Q: What does DFT (r2SCAN) give for BaIn9Pt2 (P6/mmm)?
A: The optical reflectivity R at 450 nm is 67 %, the optical reflectivity R at 550 nm is 69 %, the optical reflectivity R at 633 nm is 72 % and the optical reflectivity R at 650 nm is 72 %.

Q: What does DFT (r2SCAN) give for V2CoIr (P4/mmm)?
A: The optical reflectivity R at 450 nm is 64 %, the optical reflectivity R at 550 nm is 65 %, the optical reflectivity R at 633 nm is 66 % and the optical reflectivity R at 650 nm is 66 %.

Q: What does DFT (r2SCAN) give for Hf3Au4 (I4/mmm)?
A: The optical reflectivity R at 450 nm is 51 %, the optical reflectivity R at 550 nm is 46 %, the optical reflectivity R at 633 nm is 48 % and the optical reflectivity R at 650 nm is 49 %.

Task: estimate the DFT (r2SCAN) result for Au3Pd3Ti2 (R32).
Answer: optical reflectivity R at 450 nm 54 %, optical reflectivity R at 550 nm 46 %, optical reflectivity R at 633 nm 50 % and optical reflectivity R at 650 nm 52 %

Task: estimate the DFT (r2SCAN) result for Al4La2PdZn3 (P-4m2).
Answer: optical reflectivity R at 450 nm 54 %, optical reflectivity R at 550 nm 57 %, optical reflectivity R at 633 nm 58 % and optical reflectivity R at 650 nm 57 %

Q: What does DFT (r2SCAN) give for Hf2ZrInN (P4/mmm)?
A: The optical reflectivity R at 450 nm is 56 %, the optical reflectivity R at 550 nm is 50 %, the optical reflectivity R at 633 nm is 41 % and the optical reflectivity R at 650 nm is 41 %.

Task: estimate the DFT (r2SCAN) result for MgAuO2 (Cmmm).
Answer: optical reflectivity R at 450 nm 25 %, optical reflectivity R at 550 nm 24 %, optical reflectivity R at 633 nm 20 % and optical reflectivity R at 650 nm 20 %

Task: estimate the DFT (r2SCAN) result for Au4InZn (Imma).
Answer: optical reflectivity R at 450 nm 67 %, optical reflectivity R at 550 nm 76 %, optical reflectivity R at 633 nm 85 % and optical reflectivity R at 650 nm 85 %

Q: What does DFT (r2SCAN) give for Ga6Pd4Sr (P-6m2)?
A: The optical reflectivity R at 450 nm is 57 %, the optical reflectivity R at 550 nm is 69 %, the optical reflectivity R at 633 nm is 73 % and the optical reflectivity R at 650 nm is 73 %.

Q: What does DFT (r2SCAN) give for Ba6Au5P (Immm)?
A: The optical reflectivity R at 450 nm is 26 %, the optical reflectivity R at 550 nm is 38 %, the optical reflectivity R at 633 nm is 47 % and the optical reflectivity R at 650 nm is 48 %.

Q: What does DFT (r2SCAN) give for Ca4Pt3Cu (Pmm2)?
A: The optical reflectivity R at 450 nm is 49 %, the optical reflectivity R at 550 nm is 46 %, the optical reflectivity R at 633 nm is 49 % and the optical reflectivity R at 650 nm is 49 %.

Q: What does DFT (r2SCAN) give for Sr4Pt3Ge (Pmm2)?
A: The optical reflectivity R at 450 nm is 42 %, the optical reflectivity R at 550 nm is 44 %, the optical reflectivity R at 633 nm is 41 % and the optical reflectivity R at 650 nm is 42 %.

Task: estimate the DFT (r2SCAN) result for Al2NOSc6 (Fm-3m).
Answer: optical reflectivity R at 450 nm 56 %, optical reflectivity R at 550 nm 57 %, optical reflectivity R at 633 nm 56 % and optical reflectivity R at 650 nm 57 %

Task: estimate the DFT (r2SCAN) result for AlOZr3 (Cmcm).
Answer: optical reflectivity R at 450 nm 48 %, optical reflectivity R at 550 nm 50 %, optical reflectivity R at 633 nm 49 % and optical reflectivity R at 650 nm 49 %

Q: What does r2SCAN+rVV10 give for As5Se8 (F-43m)?
A: The optical reflectivity R at 450 nm is 50 %, the optical reflectivity R at 550 nm is 42 %, the optical reflectivity R at 633 nm is 40 % and the optical reflectivity R at 650 nm is 43 %.

Q: What does DFT (r2SCAN) give for Al3Au4Ca (P4/mmm)?
A: The optical reflectivity R at 450 nm is 69 %, the optical reflectivity R at 550 nm is 76 %, the optical reflectivity R at 633 nm is 76 % and the optical reflectivity R at 650 nm is 76 %.

Q: What does DFT (r2SCAN) give for Ag4Sb2Sr (R-3m)?
A: The optical reflectivity R at 450 nm is 48 %, the optical reflectivity R at 550 nm is 50 %, the optical reflectivity R at 633 nm is 51 % and the optical reflectivity R at 650 nm is 51 %.

Q: What does DFT (r2SCAN) give for CaNi2P4 (I4/mmm)?
A: The optical reflectivity R at 450 nm is 37 %, the optical reflectivity R at 550 nm is 41 %, the optical reflectivity R at 633 nm is 39 % and the optical reflectivity R at 650 nm is 38 %.

Task: estimate the DFT (r2SCAN) result for B2Ba3Rh7 (R-3m).
Answer: optical reflectivity R at 450 nm 45 %, optical reflectivity R at 550 nm 51 %, optical reflectivity R at 633 nm 56 % and optical reflectivity R at 650 nm 56 %

Q: What does DFT (r2SCAN) give for Zn5Zr (Cmmm)?
A: The optical reflectivity R at 450 nm is 48 %, the optical reflectivity R at 550 nm is 48 %, the optical reflectivity R at 633 nm is 52 % and the optical reflectivity R at 650 nm is 52 %.

Task: estimate the DFT (r2SCAN) result for Hf2RhSi2 (P4/mbm).
Answer: optical reflectivity R at 450 nm 50 %, optical reflectivity R at 550 nm 47 %, optical reflectivity R at 633 nm 52 % and optical reflectivity R at 650 nm 52 %

Task: estimate the DFT (r2SCAN) result for Hf2Ni2Rh4B (I4/mmm).
Answer: optical reflectivity R at 450 nm 56 %, optical reflectivity R at 550 nm 53 %, optical reflectivity R at 633 nm 54 % and optical reflectivity R at 650 nm 54 %

Q: What does DFT (r2SCAN) give for C2NO2Sc6 (C2/m)?
A: The optical reflectivity R at 450 nm is 30 %, the optical reflectivity R at 550 nm is 31 %, the optical reflectivity R at 633 nm is 29 % and the optical reflectivity R at 650 nm is 29 %.

Q: What does DFT (r2SCAN) give for BaCu2Zn (R-3m)?
A: The optical reflectivity R at 450 nm is 54 %, the optical reflectivity R at 550 nm is 61 %, the optical reflectivity R at 633 nm is 65 % and the optical reflectivity R at 650 nm is 64 %.